{"compound": "net ALD reaction MoCl4(g) + 4 SiH3CH3(g) → MoSi2(s) + 4 CH3(g) + 6 H2(g) + 2 SiCl2(g)", "method": "optB88-vdW//rev-vdW-DF2", "remark": "this method missed its lab check, putting depositions too far uphill", "reaction energy (electronic) [eV]": 7.60, "reaction Gibbs energy at 200 °C with all gaseous species at partial pressures of 1 bar [eV]": 2.75, "reaction Gibbs energy at 300 °C with all gaseous species at partial pressures of 1 bar [eV]": 1.89, "reaction Gibbs energy at 400 °C with all gaseous species at partial pressures of 1 bar [eV]": 1.01}
{"compound": "SiC", "space_group": "F-43m", "system": "O on C's site at the Si core of the 30° Shockley partial, Burgers vector 1/6⟨112⟩, line along ⟨110⟩, glide plane (111), core structure: glide set, with its core atoms paired along the line, one defect per 12.3 Å of line", "method": "DFT-r2SCAN", "remark": "this method missed its lab check in Si", "defect–dislocation interaction energy, attraction counted as positive, Fermi energy 0.49 eV above the valence band edge [eV]": 0.44, "defect–dislocation interaction energy, attraction counted as positive, Fermi energy 1.72 eV above the valence band edge [eV]": 1.11}
{"compound": "Ge vacancy near the interface of SiO2 on relaxed Si0.75Ge0.25(001)", "system": "7.9 Å deep in Si0.75Ge0.25 from interface 1, site coordinated by 1 Ge and 3 Si", "method": "DFT-HSE06", "remark": "one site in one model; one charge is only metastable; not converged with the cell's size; this method missed its lab check; includes rebonding", "optical (vertical) defect level for charge -2 → -3, referenced to the valence band edge of Si0.75Ge0.25 [eV]": 1.67, "reorganisation energy released in charge state -3 after vertical charge transition from -2 [eV]": 0.28, "optical (vertical) defect level for charge -3 → -2, referenced to the valence band edge of Si0.75Ge0.25 [eV]": 1.11, "reorganisation energy released in charge state -2 after vertical charge transition from -3 [eV]": 0.27, "configuration-coordinate difference ΔQ between the -2 and -3 charge states [amu^½ Å]": 7.3}
{"compound": "S adatom on a bare Ru(0001) slab", "system": "coverage of 0.99 nm⁻²", "method": "rev-vdW-DF2", "shortest bond from adsorbate S to surface Ru [angstrom]": 2.31}
{"compound": "gas-phase dissociative ionization e⁻ + AlMe2(O2CH) → AlMe2⁺ + O2CH + 2 e⁻", "method": "PBE0-D3(BJ)//ωB97X-D3(BJ)", "remark": "not checked against measurements", "thermochemical threshold Eth(0 K) [eV]": 11.94}
{"compound": "V_O defect in amorphous In-Ga-Zn oxide, In/Ga/Zn = 2/1/1", "system": "S7 (171-atom structural model)", "method": "HSE06 + transition-state theory with r2SCAN prefactors", "remark": "a learned potential made the glass; not checked against measurements; corrected for the glass's own relaxation", "log D (base 10, D in cm²/s) at 100 °C with EF pinned at the CBM and trapping in the 0 charge state": -18.5, "log D (base 10, D in cm²/s) at 200 °C with EF pinned at the CBM and trapping in the 0 charge state": -14.9, "log D (base 10, D in cm²/s) at 300 °C with EF pinned at the CBM and trapping in the 0 charge state": -12.5, "log D (base 10, D in cm²/s) at 400 °C with EF pinned at the CBM and trapping in the 0 charge state": -10.9}
{"compound": "hydroxyl-terminated α-Al2O3(0001) at a bridging OH coverage of 15.3 nm⁻²", "system": "surface O atom (bonded to H and 2 Al, and to Hf of the adsorbate; donating 2 H bonds to O; level with the adsorbate-free surface's top heavy atom; O-Al 1.86 to 2.09 Å, O-adsorbate Hf 2.25 Å) beside the adsorbed product of the step O-H* + HfI4 → O-HfI3* + HI, surface coverage 0.73 nm⁻²", "method": "r2SCAN ΔSCF on r2SCAN+rVV10 geometries", "remark": "its lab check passed, but had no case like this; the product may have lower forms", "O 1s core-electron binding energy (CEBE) from the adsorbate-free substrate's vacuum level on a scale anchored to one measured line [eV]": 535.95, "EB(O 1s) − EB(substrate O 1s) [eV]": 1.71, "initial-state component of the O 1s binding energy shift with respect to the substrate line [eV]": 1.47, "core-hole screening contribution to the O 1s BE shift relative to the substrate signal [eV]": 0.24}
{"compound": "amorphous ternary oxide containing gallium and zinc in a mole ratio of 1 to 1", "system": "Zn atom (bonded to 4 O; to 5 O without the defect; 2.61 Å from the defect) at interstitial H (charge -1; as a hydroxyl; nearest metals Ga at 2.2 Å, Ga at 2.4 Å, Zn at 2.4 Å, Zn at 2.6 Å and Zn at 2.7 Å)", "method": "DFT-r2SCAN", "remark": "not checked against measurements; a learned potential made the glass; metals trap two of the electrons, and in HSE06 such forms are almost never as stable as charge +1; includes a lasting rearrangement of the glass; without the cell's charged background, about 0.2 eV higher per unit of positive charge; with the core hole its sign may differ", "initial-state Zn 1s core-level binding energy shift relative to the Zn average in the defect-free film [eV]": 0.15, "Zn 1s binding energy shift without final-state effects, relative to the same atom in the absence of the defect [eV]": -0.07}
{"compound": "a-InGaZnO (In:Ga:Zn = 1:3:2)", "system": "O atom (neighbours Ga at 1.84 Å (which has 5 O), Zn at 1.93 Å (4 O), Zn at 1.96 Å (4 O); 2.49 Å from the defect) at interstitial H (charge 0; as H on metal; nearest metals Zn at 1.8 Å, Ga at 1.9 Å, Ga at 2.8 Å, Ga at 2.8 Å and Zn at 3.1 Å)", "method": "DFT-r2SCAN", "remark": "a learned potential made the glass; this form is never the stable one in HSE06", "l = 0 component of the spin population in the atom's PAW augmentation sphere [electrons]": 0.002, "l = 1 projected spin population in the atom's PAW augmentation sphere [electrons]": 0.111}
{"compound": "adsorbate-free Co(0001) against model SiOCH (methylated a-SiO2, 2.8 Si-bound CH3 and 1.4 OH per square nanometre)", "system": "initial uptake of bis(ethylcyclopentadienyl)ruthenium after the inhibitor 3-hexyne (100 Pa; a full layer wherever it stays), gas-phase precursor at a pressure of 10 Pa", "method": "transition-state theory on rev-vdW-DF2//r2SCAN+rVV10 (no better than guessing on published processes)", "remark": "this method missed its lab check on sticking probabilities; first steps on ideal surfaces, not a film's selectivity; one patch of a glass that a learned potential made; the slab may have a lower form; this approach missed its lab check on selectivity; uptake on Co(0001) is rough; uptake on SiOCH may be too high", "log10(R_Co(0001)/R_SiOCH) for uptake at 250 °C": -1.1, "log10(R_Co(0001)/R_SiOCH) for uptake at 350 °C": -1.6}
{"compound": "H-terminated Si(110) except at the reaction site", "system": "reaction GeCl2(g) → GeCl2* (addition to dangling bonds; the Ge atom bridges the two sites) at two bonded surface atoms (bare Ge and bare Ge), 1.25 nm² supercell", "method": "transition-state theory on HSE06-D3(BJ)//r2SCAN+rVV10 with a CCSD(T) cluster correction", "remark": "r2SCAN+rVV10 missed its lab check on barriers; a barrierless path may exist", "log₁₀ of the rate of crossing the barrier from the gas, per free site, in s⁻¹, at p = 1 Torr and T = 600 °C": 4.2, "log₁₀ of the rate of crossing the barrier from the gas, per free site, in s⁻¹, at p = 1 Torr and T = 800 °C": 3.7, "log₁₀ of the rate of crossing the barrier from the gas, per free site, in s⁻¹, at p = 1 Torr and T = 1000 °C": 3.4, "log₁₀ of the first-order rate constant for reaction from the adsorbed state, in s⁻¹, at 400 °C": 10.9, "log₁₀ of the first-order rate constant for reaction from the adsorbed state, in s⁻¹, at 600 °C": 11.2, "log₁₀ of the first-order rate constant for reaction from the adsorbed state, in s⁻¹, at 800 °C": 11.4}
{"compound": "orthorhombic ZrAl", "space_group": "Cmcm", "system": "off-center Cl on the Zr site", "method": "LAK + defect scattering theory", "remark": "not checked against measurements", "average residual resistivity per at.% over crystal directions, dilute limit [μΩ cm per at.%]": 41.5}
{"compound": "free pair of neutral barium and osmium atoms", "system": "lowest-lying state found, central collision (b = 0), energy in the centre-of-mass frame", "method": "scalar-relativistic LDA", "remark": "not checked against measurements; lacks spin-orbit coupling, which matters here", "classical turning point at 1 eV [angstrom]": 1.825, "classical turning point at 3 eV [angstrom]": 1.766, "classical turning point at 10 eV [angstrom]": 1.647, "classical turning point at 30 eV [angstrom]": 1.476, "classical turning point at 100 eV [angstrom]": 1.242}
{"compound": "amorphous InGaZnO4", "system": "Zn atom (bonded to 4 O; 3.47 Å from the defect) at an O vacancy holding one H (charge -1; as H on metal; the missing O was bonded to 1 In, 1 Ga and 2 Zn; nearest metals Ga at 2.0 Å, In at 2.1 Å, Zn at 2.3 Å, Zn at 2.4 Å and In at 3.6 Å)", "method": "HSE06 on r2SCAN geometries", "remark": "such values missed their lab check; a learned potential made the glass; it may ionize in a larger cell; metals trap two of the electrons, and in HSE06 such forms are almost never as stable as charge +1", "zinc-67 quadrupolar coupling C_Q [MHz]": -22.8}
{"compound": "elementary step Ir(CH2CHCH)(CO)3* + * → Ir(CO)3* + CH2CHCH* on Ir(111)", "method": "harmonic transition-state theory on rev-vdW-DF2", "remark": "this method missed its lab check on barriers", "200 °C forward rate constant, log10(k/s⁻¹)": 13.0, "300 °C forward rate constant, log10(k/s⁻¹)": 13.1, "400 °C forward rate constant, log10(k/s⁻¹)": 13.1, "base-10 logarithm of the per-site reverse rate constant in s⁻¹ at 300 °C and unit coverages": 7.3}
{"compound": "amorphous TiO2 with 4.1 OH per nm²", "system": "reaction O-H* + MoCl5 → O-MoCl4* + HCl at a full inhibitor layer of bis(dimethylamino)dimethylsilane (bound by SiMe2(NMe2)2 + H* → SiC4H12N* + C2H7N; 2.0 per nm²), 1.46 nm² cell, gas at 10 Pa", "method": "transition-state theory on optB88-vdW//r2SCAN+rVV10", "remark": "not checked against measurements; one patch of a glass that a learned potential made; the adsorbed precursor is ionized, so this holds only at about one per cell; with estimated vibrations", "activation energy of the reaction from the adsorbed state, from the local Arrhenius slope at 400 °C [eV]": 0.55, "lg(k/s⁻¹) for the reaction starting from the adsorbed state, 400 °C": 8.4}
{"compound": "gaseous LaH3", "system": "name: lanthanum trihydride", "method": "ωB97X-D3(BJ)", "distance from the lanthanum centre to a ligand hydrogen atom [angstrom]": 2.128, "hydrogen–lanthanum–hydrogen angle [degrees]": 113}
{"compound": "P21/c monoclinic phase of HfO2 with Al dopants on 6.25% of cation sites and Nb co-dopants on 6.25%", "system": "coherent with the (001) plane of the polar phase at -2% biaxial strain, in its own most stable orientation, one SQS supercell (Hf28Al2Nb2O64)", "method": "r2SCAN+rVV10", "remark": "not checked against measurements", "calculated energy band gap (counting any defect levels) [eV]": 3.52}
{"compound": "Pca2_1 ZrO2 (001) slab in vacuum (12 cation layers)", "system": "polar axis along c, clean surfaces, labeled by the as-cut polarization", "method": "r2SCAN+rVV10", "remark": "not checked against measurements; the film left that phase as it relaxed, and what it became depends on the search", "mean bond length in cation plane 1 from the P+ surface [angstrom]": 2.082, "mean bond length in cation plane 2 from the P+ surface [angstrom]": 2.124, "mean bond length in cation plane 3 from the P+ surface [angstrom]": 2.129, "mean bond length in cation plane 4 from the P+ surface [angstrom]": 2.128, "mean bond length in cation plane 5 from the P+ surface [angstrom]": 2.128, "mean bond length in cation plane 6 from the P+ surface [angstrom]": 2.128}
{"compound": "reaction MoCp(CO)2(NO)* → MoCp(CO)(NO)* + CO* on Mo(321) precovered with 1.8 (Cp) per nm²", "system": "supercell area of 1.67 nm²", "method": "rev-vdW-DF2", "remark": "this method missed its lab check on clean surfaces' barriers", "energy of the activated complex relative to the reactant in the gas phase [eV]": -5.19, "TS energy shift, covered minus clean surface, gas-referenced [eV]": 0.63}
{"compound": "amorphous ternary oxide containing gallium and zinc in a mole ratio of 1 to 2", "system": "O atom (neighbours Ga at 1.84 Å (which has 4 O), Zn at 1.94 Å (4 O), Zn at 2.04 Å (4 O); 2.88 Å from the defect) at an O vacancy (charge +1; the missing O was bonded to 1 Ga and 2 Zn; nearest metals Ga at 1.7 Å, Zn at 2.0 Å, Zn at 2.3 Å, Ga at 3.2 Å and Ga at 3.5 Å)", "method": "HSE06 on r2SCAN geometries", "remark": "not checked against measurements; a learned potential made the glass; this form is never the stable one in HSE06", "A_iso(¹⁷O) [MHz]": -66.2, "¹⁷O hyperfine tensor eigenvalue closest to zero [MHz]": -57.5, "intermediate-magnitude principal component of the oxygen-17 hyperfine interaction [MHz]": -57.7, "oxygen-17 principal hyperfine parameter A of largest magnitude [MHz]": -83.5}
{"compound": "monoclinic ordered Ga0.125Al0.875N", "space_group": "Cm", "system": "As dopant on a N site (As_N), ordered alloy, lattice site 2a, coordination shell Al ×3, Ga ×1 at avg. 1.91 Å, μi = μi(pure element)", "method": "rev-vdW-DF2 with HSE06 band edges", "remark": "not checked against measurements", "defect formation energy with EF halfway between the VBM and CBM [eV]": 5.49, "q minimizing the formation energy E_f(q) at EF = Eg/2 above the VBM [e]": 0.00}
{"compound": "free pair of neutral cobalt and gold atoms", "system": "lowest-energy state found, separate α and β spatial orbitals", "method": "scalar-relativistic r2SCAN", "S² expectation value at an internuclear distance of 1.4 Å": 2.22, "S² expectation value at an internuclear distance of 1.5 Å": 2.25, "S² expectation value at an internuclear distance of 1.6 Å": 2.16, "S² expectation value at an internuclear distance of 1.8 Å": 2.04, "S² expectation value at an internuclear distance of 2 Å": 2.06, "S² expectation value at an internuclear distance of 2.2 Å": 2.07}
{"compound": "amorphous HfO2 surface with an OH density of 6.7 nm⁻²", "system": "tetrakis(tert-butoxo)hafnium adsorbed on a full inhibitor layer of acetic acid (bound by AcOH + OH* → C2H3O2* + H2O; 6.7 per nm²), 1.19 nm² surface unit cell, gas-phase pressure of 10 Pa", "method": "transition-state theory on rev-vdW-DF2//r2SCAN+rVV10", "remark": "not checked against measurements; crowded by its periodic images; one patch of a glass that a learned potential made; with estimated vibrations", "log10 of the equilibrium fractional coverage by the intact molecule at 250 °C, ignoring reactions": -11.0}
{"compound": "α-AlF3(01-12) at its fivefold site", "system": "reaction Al* + N2H4(g) → Al(N2H4)* at a top Al atom (originally bonded to 5 F), 1.92 nm² cell", "method": "rev-vdW-DF2//r2SCAN+rVV10", "remark": "not checked against measurements", "ligand-uptake reaction energy [eV]": -2.33}
{"compound": "titanium solute at the Σ11[1-10](113) symmetrical tilt grain boundary in face-centered cubic copper", "system": "segregation site: most compressed Cu, boundary area per solute atom = 0.85 nm²", "method": "DFT-r2SCAN", "remark": "this method missed its lab check", "ΔE_seg (bulk Cu substitutional reference, negative = exothermic segregation) [eV]": -0.01}
{"compound": "polar orthorhombic (Pca21) ZrO2 with Ti on 6.25% of the cation sites", "system": "coherent with the (111) plane of the polar phase at +2% biaxial strain, in its own most stable orientation, one SQS supercell (Zr30Ti2O64)", "method": "DFT-r2SCAN", "remark": "not checked against measurements", "shortest pseudocubic lattice parameter [angstrom]": 5.087, "pseudocubic lattice parameter bpc, with apc ≤ bpc ≤ cpc [angstrom]": 5.108, "pseudocubic long-axis length [angstrom]": 5.352}
{"compound": "cubic RuTi", "space_group": "Pm-3m", "system": "Cu diffusing by the vacancy mechanism, at a Ti lattice site with a paired Ti vacancy, rich limits bounded by the pure elements or by spontaneously forming vacancies, no competing compounds included", "method": "RPBE on r2SCAN geometries", "remark": "the same calculation in r2SCAN missed its lab check; may not be converged with the cell's size; an upper bound; diffusion in real samples may be far faster", "activation energy for diffusion including vacancy formation in the ruthenium-rich limit [eV]": 4.74, "activation energy for diffusion including vacancy formation in the titanium-rich limit [eV]": 6.22}
{"compound": "gas-phase dissociation PhCHO → C7H5O (SMILES O=[C]c1ccccc1) + H", "system": "parent molecule: benzaldehyde", "method": "r2SCAN-D4//ωB97X-D3(BJ)", "remark": "not checked against measurements", "bond dissociation energy at 0 K [eV]": 3.69}
{"compound": "a-InGaZnO (In:Ga:Zn = 3:1:1)", "system": "H atom (of a hydroxyl; nearest O at 0.967 and 2.45 Å; its O has Ga at 2.15 Å (which has 5 O), In at 2.16 Å (5 O)) at interstitial H (charge +1; as a hydroxyl; nearest metals Ga at 2.6 Å, In at 2.6 Å, In at 2.6 Å, In at 3.0 Å and Zn at 3.2 Å)", "method": "LAK on r2SCAN geometries", "remark": "such values missed their lab check, which had only other elements; a learned potential made the glass", "electric quadrupole coupling constant C_Q of the ²H nucleus [MHz]": 0.300, "quadrupolar asymmetry": 0.03}
{"compound": "bare TiN(100)", "system": "reaction butanal → C4H7O* + H* (by C-H scission, on the surface's metal atoms), 1.16 nm² cell", "method": "r2SCAN+rVV10", "remark": "not checked against measurements", "reaction energy from the separated reactants to the adsorbed products [eV]": -1.45}
{"compound": "clean tungsten (110) surface", "system": "ordered monolayer of the sulfonic acid C8H18O3S (R-SO3H → RSO3* + ½ H2, R = octyl), packing density 4.04 molecules/nm², 2 per supercell", "method": "r2SCAN+rVV10 on rev-vdW-DF2 geometries", "remark": "not checked against measurements", "per-molecule reaction energy ΔEr (from the uncoated surface and gaseous reactant, ΔEr < 0 favorable) [eV]": -3.26, "work function of the bare surface [eV]": 5.02}